First-principles data

ZrN [Fm-3m], in biaxial tension in (110), equal strains in the plane, free along its normal
functional: r2SCAN meta-GGA
remark: not checked against measurements; approximate; only a few wavevectors were tested
ideal strength (true stress, limited by phonon instability): 36.2 GPa
biaxial engineering strain at first instability: 9.8 %

RuO$_2$ [P4$_2$/mnm, tetragonal], rutile structure, uniaxial tensile stress along [110]
functional: r2SCAN meta-GGA
remark: not checked against measurements; run without spin, though a magnetic state lies lower at the highest stress; approximate; only a few wavevectors were tested
ideal strength (true stress, limited by phonon instability): 17.3 GPa
tensile ε$_{eng}$ at instability onset: 4.3 %

Ru [Fm$\bar{3}$m, cubic], under [210] uniaxial tensile stress
functional: r2SCAN meta-GGA
remark: not checked against measurements; approximate; only a few wavevectors were tested
ideal strength (true stress, limited by phonon instability): 20.6 GPa
tensile ε$_{eng}$ at instability onset: 5.5 %

TaAl$_3$ [I4/mmm, tetragonal], D0₂₂, shear on (001) along [010] at 8 GPa confining pressure, other stresses relaxed, stress and strain zeroed at the hydrostatic state
functional: r2SCAN meta-GGA
remark: not checked against measurements; approximate; only a few wavevectors were tested
ideal strength (true stress, limited by phonon instability): 22.1 GPa
γ$_{eng}$ at first instability: 22.1 %

SnO$_2$ [P4$_2$/mnm, tetragonal], rutile structure, uniaxial tensile stress along [100]
functional: r2SCAN meta-GGA
remark: not checked against measurements; approximate; only a few wavevectors were tested
ideal strength (true stress, limited by phonon instability): 25.7 GPa
tensile ε$_{eng}$ at instability onset: 23.1 %